First-principles data

At the DFT-r2SCAN level, UPu2S5 (space group Pnma, No. 62) shows an average Bader volume per U atom of 18.5 Å3, an average Bader volume per Pu atom of 19.9 Å3 and an average Bader volume per S atom of 23.6 Å3. At the DFT-r2SCAN level, SrMgGa3 (space group I-4m2, No. 119) shows an average Bader volume per Sr atom of 19.8 Å3, an average Bader volume per Mg atom of 7.3 Å3 and an average Bader volume per Ga atom of 27.6 Å3. According to DFT-r2SCAN, La3Cu4Ga7 (space group C2/m, No. 12) has an average Bader volume per La atom of 21.6 Å3, an average Bader volume per Cu atom of 16.5 Å3 and an average Bader volume per Ga atom of 19.2 Å3. At the DFT-r2SCAN level, CaPO3 (space group P2_1/c, No. 14) shows an average Bader volume per Ca atom of 12.7 Å3, an average Bader volume per P atom of 5.5 Å3 and an average Bader volume per O atom of 18.9 Å3. According to DFT-r2SCAN, La4Au2In5 (space group P2/m) has an average Bader volume per La atom of 24.2 Å3, an average Bader volume per Au atom of 27.6 Å3 and an average Bader volume per In atom of 31.5 Å3. According to DFT-r2SCAN, AcPtH2 (space group R-3m, No. 166) has an average Bader volume per Ac atom of 25.0 Å3, an average Bader volume per Pt atom of 31.0 Å3 and an average Bader volume per H atom of 6.5 Å3. According to DFT-r2SCAN, In4Ga2Bi (space group Cmmm) has an average Bader volume per In atom of 26.1 Å3, an average Bader volume per Ga atom of 20.5 Å3 and an average Bader volume per Bi atom of 33.3 Å3. At the DFT-r2SCAN level, SmCuW2O8 (space group P-1) shows an average Bader volume per Sm atom of 15.1 Å3, an average Bader volume per Cu atom of 13.6 Å3, an average Bader volume per W atom of 9.2 Å3 and an average Bader volume per O atom of 13.5 Å3. At the DFT-r2SCAN level, SrTaIr2Al (space group I-4m2, No. 119) shows an average Bader volume per Sr atom of 17.3 Å3, an average Bader volume per Ta atom of 16.0 Å3, an average Bader volume per Ir atom of 30.1 Å3 and an average Bader volume per Al atom of 6.9 Å3. According to DFT-r2SCAN, HfVGa (space group Imma, No. 74) has an average Bader volume per Hf atom of 17.1 Å3, an average Bader volume per V atom of 14.4 Å3 and an average Bader volume per Ga atom of 19.1 Å3. At the DFT-r2SCAN level, Ni8Sn2Ge (space group Immm) shows an average Bader volume per Ni atom of 12.1 Å3, an average Bader volume per Sn atom of 15.7 Å3 and an average Bader volume per Ge atom of 13.1 Å3. According to r2SCAN+rVV10, C30H24F6N8O8S2Zn (space group P-1, No. 2) has an average Bader volume per Zn atom of 9.1 Å3, an average Bader volume per C atom of 9.2 Å3, an average Bader volume per O atom of 17.1 Å3, an average Bader volume per N atom of 13.9 Å3, an average Bader volume per H atom of 5.6 Å3 and an average Bader volume per S atom of 4.9 Å3. According to DFT-r2SCAN, η-Zr4Ru2N has an average Bader volume per Zr atom of 14.2 Å3, an average Bader volume per Ru atom of 24.5 Å3 and an average Bader volume per N atom of 12.4 Å3. At the r2SCAN+U+rVV10 level, K3NaCr2Br9 (space group P-3m1) shows an average Bader volume per K atom of 24.1 Å3, an average Bader volume per Na atom of 8.4 Å3, an average Bader volume per Cr atom of 10.9 Å3 and an average Bader volume per Br atom of 37.5 Å3. At the DFT-r2SCAN level, Ta2Nb (space group I4/mmm) shows an average Bader volume per Ta atom of 18.5 Å3 and an average Bader volume per Nb atom of 17.1 Å3. At the r2SCAN+rVV10 level, SrAg2SnSe2S2 (space group C2, No. 5) shows an average Bader volume per Ag atom of 21.4 Å3, an average Bader volume per Sr atom of 20.2 Å3, an average Bader volume per Sn atom of 18.1 Å3, an average Bader volume per Se atom of 31.2 Å3 and an average Bader volume per S atom of 28.0 Å3. At the r2SCAN+rVV10 level, Cs2LiSnBr5 (space group Cmc21) shows an average Bader volume per Cs atom of 38.3 Å3, an average Bader volume per Li atom of 4.1 Å3, an average Bader volume per Sn atom of 24.0 Å3 and an average Bader volume per Br atom of 43.4 Å3. At the DFT-r2SCAN level, La4Pd3Zn (space group Pmm2) shows an average Bader volume per La atom of 24.7 Å3, an average Bader volume per Pd atom of 28.4 Å3 and an average Bader volume per Zn atom of 25.4 Å3. At the r2SCAN+rVV10 level, CsKWS4 (space group P2_1/m, No. 11) shows an average Bader volume per Cs atom of 36.9 Å3, an average Bader volume per K atom of 21.2 Å3, an average Bader volume per W atom of 15.1 Å3 and an average Bader volume per S atom of 34.7 Å3. At the DFT-r2SCAN level, K2ScIO6 (space group R-3m) shows an average Bader volume per K atom of 17.9 Å3, an average Bader volume per Sc atom of 8.7 Å3, an average Bader volume per I atom of 8.2 Å3 and an average Bader volume per O atom of 14.8 Å3. According to DFT-r2SCAN, ZrPd4Zn2Ga (space group P4/mmm, No. 123) has an average Bader volume per Zr atom of 12.8 Å3, an average Bader volume per Pd atom of 18.0 Å3, an average Bader volume per Zn atom of 12.3 Å3 and an average Bader volume per Ga atom of 12.5 Å3. At the DFT-r2SCAN level, Ba3Au3In8 (space group Immm, No. 71) shows an average Bader volume per Ba atom of 27.9 Å3, an average Bader volume per Au atom of 28.9 Å3 and an average Bader volume per In atom of 27.7 Å3. At the DFT-r2SCAN level, Gd3Bi2O8 (space group Cm, No. 8) shows an average Bader volume per Gd atom of 15.2 Å3, an average Bader volume per Bi atom of 18.4 Å3 and an average Bader volume per O atom of 15.0 Å3. At the DFT-r2SCAN level, ScNiBN (space group P4/nmm) shows an average Bader volume per Sc atom of 9.2 Å3, an average Bader volume per Ni atom of 11.1 Å3, an average Bader volume per B atom of 6.3 Å3 and an average Bader volume per N atom of 13.5 Å3.